DFT results

Au<sub>3</sub>Cu (P4/mmm, no. 123) by rev-vdW-DF2 -> density of states within about 0.2 eV of the Fermi level 0.295 states/eV per atom, mean Fermi velocity 10.99 10⁵ m/s
Co<sub>2</sub>FeZn (P4/mmm, no. 123) by HSE06 (remark: doubtful: it relaxed to a cell whose proportions differ from the given one's by over 8%) -> density of states within about 0.2 eV of the Fermi level 0.275 states/eV per atom, spin polarisation near the Fermi level -12.53 %, shear modulus (Hill average) 57.00 GPa, Young's modulus (Hill average) 148.9 GPa, elastic constant C11 273.9 GPa, elastic constant C12 -13.00 GPa
Fe<sub>2</sub>Ge<sub>2</sub>La (I4/mmm, no. 139), +1.6% [100] uniaxial strain by HSEsol -> density of states within about 0.2 eV of the Fermi level 0.307 states/eV per atom, energy relative to the unstrained cell 2.852 meV/atom, uniaxial stress, positive in tension 3.650 GPa
SrPdP (P63/mmc) by TPSS -> density of states within about 0.2 eV of the Fermi level 0.590 states/eV per atom
Br<sub>2</sub>CaClPb<sub>2</sub>Sb (P4/mmm, no. 123) by OFR2 -> density of states within about 0.2 eV of the Fermi level 0.150 states/eV per atom
TiCuIn (P63/mmc) by AM05 -> density of states within about 0.2 eV of the Fermi level 0.903 states/eV per atom
YScAu2Ge2 (P3m1), +0.8% biaxial strain in the (0001) plane by HSE06 (remark: doubtful: the average over energy may be far from the value at the Fermi level itself, and can even change the other way) -> density of states within about 0.2 eV of the Fermi level 0.182 states/eV per atom
CTaZr (P3m1, no. 156) by HSE06 -> density of states within about 0.2 eV of the Fermi level 0.875 states/eV per atom, mean Fermi velocity 3.091 10⁵ m/s
LiMg (P-6m2, no. 187) by vdW-DF -> density of states within about 0.2 eV of the Fermi level 0.478 states/eV per atom, Drude plasma energy (mean over directions) 7.061 eV, Drude plasma energy (in the basal plane) 7.499 eV, Drude plasma energy (along c) 6.090 eV, resistivity times mean free path, ρλ (mean over directions) 9.366 10⁻¹⁶ Ω m², resistivity times mean free path, ρλ (in the basal plane) 8.316 10⁻¹⁶ Ω m²
titanium monoselenide (P6<sub>3</sub>/mmc, no. 194), +1% strain along [0001], no Poisson relaxation by LDA -> density of states within about 0.2 eV of the Fermi level 0.577 states/eV per atom, mean Fermi velocity 2.488 10⁵ m/s, energy relative to the unstrained cell 1.282 meV/atom, uniaxial stress, positive in tension 2.650 GPa
HfSe<sub>2</sub>Te<sub>2</sub>Zr (P-3m1, no. 164) by vdW-DF3-opt1 -> density of states within about 0.2 eV of the Fermi level 0.264 states/eV per atom
Pt<sub>2</sub>SnSrTi (I-4m2, no. 119) by vdW-DF3-opt1 -> density of states within about 0.2 eV of the Fermi level 0.725 states/eV per atom